Simulation summary

| Formula | System | Theory | Remark | IIR per cell (E ⊥ surface) [km/mol] |
|---|---|---|---|---|
| amorphous InGaZnO4 slab bearing 6.9 OH per square nanometer of surface | band of the O-H stretch of hydrogen-bonded OH bonded to Ga and In (one mode per cell) at the reacting site after the step O-H* + O-SiH2(NEt2)* → (O)2SiH2* + HNEt2 (earlier: SiH2(NEt2)2 binds at O-H and loses NEt2 as HNEt2), 1.2 nm² supercell | rev-vdW-DF2 | not checked against measurements; one small patch, and a learned potential made the glass; the product may have lower forms | 9.1 |